Calculated properties

[r2SCAN] monoclinic HfO₂, osmium substituting for hafnium (Os(Hf)), net magnetization 1 μB (q = -1), 0 μB (q = -2) (remark: this method missed its lab check): (-1/-2) thermodynamic transition level above the valence band edge = 3.81 eV, (-1/-2) thermodynamic transition level below the conduction band edge = 0.77 eV
[HSE06] α-Si₃N₄, barium substituting for silicon (Ba(Si)), substitutional on Wyckoff letter c (multiplicity 6), nitrogen coordination number 4, mean neighbour distance 1.74 Å (remark: the host's gap may be too narrow): (0/-2) thermodynamic transition level above the valence band edge = 2.79 eV, (0/-2) thermodynamic transition level below the conduction band edge = 3.34 eV
[DD-RSH-CAM] 2H-MoS2 (P63/mmc), B on Mo's site (remark: this method missed its lab check): (0/-1) thermodynamic transition level above the valence band edge = 0.33 eV, (0/-1) thermodynamic transition level below the conduction band edge = 1.13 eV, (-1/-2) thermodynamic transition level above the valence band edge = 1.03 eV, (-1/-2) thermodynamic transition level below the conduction band edge = 0.43 eV
[HISS] 4H-SiC, iridium interstitial (Irᵢ), net magnetization 1 μB (q = +2), 0 μB (q = +1), metastable geometry for q = +2 (remark: one charge is never the lowest (negative U); this method missed its lab check): (+2/+1) thermodynamic transition level above the valence band edge = 0.53 eV, (+2/+1) thermodynamic transition level below the conduction band edge = 3.15 eV